{"formula": "tetragonal LiVF4", "sg": "I41md, tetragonal", "case": "(100) plane strained biaxially by +2.4%", "xc": "SevenNet-l3i5 (machine-learned potential)", "energy relative to the unstrained cell [meV/atom]": 5.099, "mean in-plane stress, positive in tension [GPa]": 2.823}
{"formula": "S", "sg": "Pm-3m", "case": "+0.5% uniaxial strain along [111]", "xc": "DFT (PBE)", "remark": "doubtful: the k-mesh, or the interpolation on it, may be too coarse", "energy relative to the unstrained cell [meV/atom]": -0.063, "uniaxial stress, positive in tension [GPa]": -0.100}
{"formula": "ScFe6Ge6", "sg": "P6/mmm", "case": "+2.25% shear strain between [1-100] and [11-20]", "xc": "PET-OMat-S (machine-learned potential)", "energy relative to the unstrained cell [meV/atom]": 1.481, "shear stress [GPa]": 1.562}
{"formula": "rhombohedral AgBiSe2", "sg": "R-3m", "case": "+3% uniaxial strain along [0001], other dimensions held", "xc": "MACE-MPA-0 (machine-learned potential)", "energy relative to the unstrained cell [meV/atom]": 4.591, "uniaxial stress, positive in tension [GPa]": 1.896}